DFT results

[r2SCAN+U+rVV10] triclinic Br8 Co1 Fe2 K1 (space group P1): other spins edge below the valence band top = 0.41 eV, other spins edge above the conduction band bottom = 1.11 eV
[r2SCAN+U] triclinic Co1 Er2 O14 S2 Te2 (space group P-1): other spins edge below the valence band top = 0.03 eV, other spins edge above the conduction band bottom = 0.38 eV
[r2SCAN meta-GGA] orthorhombic Cr1 Mg2 N3 (space group Cmc2₁): other spins edge below the valence band top = 1.29 eV, other spins edge above the conduction band bottom = 0.90 eV
[r2SCAN+U] triclinic Co1 Mg1 O24 P6 Sn2 V3 (space group P1): other spins edge below the valence band top = 1.02 eV, other spins edge above the conduction band bottom = 0.91 eV
[r2SCAN+U+rVV10] RbWBr6 (space group C2/c): other spins edge below the valence band top = 0.44 eV, other spins edge above the conduction band bottom = 0.78 eV
[r2SCAN meta-GGA] Sc3CrS6 (space group R-3): other spins edge below the valence band top = 0.02 eV, other spins edge above the conduction band bottom = 0.39 eV
[r2SCAN+U] trigonal Ce1 Ni1 O8 V2 (space group P-3m1): other spins edge below the valence band top = 0.39 eV, other spins edge above the conduction band bottom = 0.01 eV
[r2SCAN meta-GGA] scheelite EuVO₄: other spins edge below the valence band top = 0.16 eV, other spins edge above the conduction band bottom = 2.78 eV
[r2SCAN+U+rVV10] triclinic Ni(UO₂)₂(AsO₄)₂·12H₂O (space group P-1): other spins edge below the valence band top = 0.22 eV, other spins edge above the conduction band bottom = 0.00 eV
[r2SCAN meta-GGA] monoclinic Ag1 Gd1 O12 P4 (space group P2₁/c): other spins edge below the valence band top = 0.00 eV, other spins edge above the conduction band bottom = 0.35 eV
[r2SCAN+U] orthorhombic As1 Cr1 O4 (space group Imma): other spins edge below the valence band top = 0.06 eV, other spins edge above the conduction band bottom = 0.18 eV
[r2SCAN meta-GGA] Co3(N2H4)2(N3)6 (space group P21/c): other spins edge below the valence band top = 0.10 eV, other spins edge above the conduction band bottom = 2.09 eV
[r2SCAN+U] triclinic F3 O3 V2 (space group P1): other spins edge below the valence band top = 1.53 eV, other spins edge above the conduction band bottom = 0.13 eV
[r2SCAN+rVV10] monoclinic La2 Pu1 Rb3 Se6 (space group C2/m): other spins edge below the valence band top = 1.06 eV, other spins edge above the conduction band bottom = 0.66 eV
[r2SCAN+U] orthorhombic Mn1 O4 Sb1 (space group Pbcn): other spins edge below the valence band top = 1.26 eV, other spins edge above the conduction band bottom = 1.21 eV
[r2SCAN+U+rVV10] rhombohedral Fe1 Mn3 O8 (space group R-3m): other spins edge below the valence band top = 0.24 eV, other spins edge above the conduction band bottom = 0.29 eV
[r2SCAN+U+rVV10] monoclinic Br6 Li1 Mn1 Tl2 (space group P2₁/c): other spins edge below the valence band top = 0.06 eV, other spins edge above the conduction band bottom = 2.97 eV
[r2SCAN+rVV10] rhombohedral Ce1 Rb1 S2 (space group R-3m): other spins edge below the valence band top = 2.07 eV, other spins edge above the conduction band bottom = 0.16 eV
[r2SCAN+U] rhombohedral Fe1 O24 P6 Sn3 (space group R3): other spins edge below the valence band top = 0.05 eV, other spins edge above the conduction band bottom = 4.64 eV
[r2SCAN+rVV10] tetragonal Am1 Br4 Fr2 (space group I4/mmm): other spins edge below the valence band top = 3.80 eV, other spins edge above the conduction band bottom = 0.11 eV
[r2SCAN+U] monoclinic Ni1 O6 Re1 Sr1 (space group C2): other spins edge below the valence band top = 0.33 eV, other spins edge above the conduction band bottom = 0.79 eV
[r2SCAN meta-GGA] Na3PuV2Se6 (space group C2/m): other spins edge below the valence band top = 0.78 eV, other spins edge above the conduction band bottom = 1.59 eV
[r2SCAN+rVV10] orthorhombic Cs1 Cu1 Se3 U1 (space group Cmcm): other spins edge below the valence band top = 0.57 eV, other spins edge above the conduction band bottom = 0.98 eV
[r2SCAN+rVV10] triclinic C₃₂H₂₆Mn₂N₄O₁₀ (space group P-1): other spins edge below the valence band top = 1.88 eV, other spins edge above the conduction band bottom = 0.10 eV
[r2SCAN+rVV10] C30H10Eu4O26 (space group P-1): other spins edge below the valence band top = 0.03 eV, other spins edge above the conduction band bottom = 2.61 eV
[r2SCAN+rVV10] monoclinic Np2 Pu1 Rb3 S6 (space group C2/m): other spins edge below the valence band top = 2.11 eV, other spins edge above the conduction band bottom = 0.59 eV
[r2SCAN+U] monoclinic Cr3 Li3 Mn5 O16 (space group Cm): other spins edge below the valence band top = 0.24 eV, other spins edge above the conduction band bottom = 0.48 eV
[r2SCAN+U] monoclinic Ba2 H6 Mn1 O16 P4 (space group P2₁/c): other spins edge below the valence band top = 1.31 eV, other spins edge above the conduction band bottom = 0.17 eV
[r2SCAN meta-GGA] monoclinic C3 Eu2 O9 (space group C2): other spins edge below the valence band top = 0.42 eV, other spins edge above the conduction band bottom = 4.00 eV
[r2SCAN+U] CuCdGe2O6 (space group C2/c): other spins edge below the valence band top = 0.12 eV, other spins edge above the conduction band bottom = 0.74 eV
[r2SCAN+U] tetragonal F8 Np1 Rb1 Tl2 (space group I-4m2): other spins edge below the valence band top = 0.29 eV, other spins edge above the conduction band bottom = 1.39 eV
[r2SCAN+rVV10] Cs2IrBr2F4 (space group I4/mmm): other spins edge below the valence band top = 0.19 eV, other spins edge above the conduction band bottom = 1.30 eV